Simulation summary

With LDA (VWN), we obtain for an isolated sheet of zinc iodide (ZnI2) [P42/nmc] (3 layers) a computed minimum direct band gap of 2.297 eV. Experimentally, bulk ZnI2 (I41/acd) has a band gap of 4.75 eV. Calculations on a rocksalt strontium selenide(110) slab [Fm-3m] (19.7 Å film) with HSE06@PBE yield a computed minimum direct band gap of 2.755 eV. In the lab, bulk SrSe (NaCl structure, Fm-3m) shows a smallest direct gap of 4.47 eV (2 K, at X). With LDA (VWN), we obtain for an isolated sheet of SnSSe [C2/m] (2 layers) a computed minimum direct band gap of 0.895 eV. Calculations on the (11-20) surface of 9R-ZnS [R3m] (5.6 Å film) with PBE yield a computed minimum direct band gap of 2.905 eV. When bulk ZnS (sphalerite, F-43m) is measured, the band gap is 3.6 eV. Calculations on an In3PAsSb(11-20) slab [P3m1] (8.7 Å film) with HSE03 yield a computed minimum direct band gap of 1.376 eV. With revTPSS, we obtain for the (11-20) surface of PbSnSSe [R3m] (8.4 Å film) a computed minimum direct band gap of 1.093 eV. With HSE06, we obtain for the (010) surface of sodium indium cobalt oxide Na3In2CoO6 [C2/m] (9.4 Å film) a computed minimum direct band gap of 2.929 eV. Calculations on the (11-20) surface of Si2GeSn [P3m1] (8.2 Å film, hydrogen-capped) with HSE06 yield a computed minimum direct band gap of 2.418 eV.